PtNiGeSi (P21/m), +3% uniaxial strain along [010], other dimensions held
functional: AM05
mean density of states in a window of roughly ±0.2 eV centred on EF: 0.377 states/eV per atom
strain energy: 8.791 meV atom⁻¹
axial stress under uniaxial loading (tensile positive): 6.385 GPa

ordered Si0.5Ge0.5 (P2/c), +4.5% biaxial (001) strain at constant perpendicular cell length
functional: PBE
mean density of states in a window of roughly ±0.2 eV centred on EF: 0.419 states/eV per atom
strain energy: 36.77 meV atom⁻¹
average in-plane stress (tensile positive): 6.590 GPa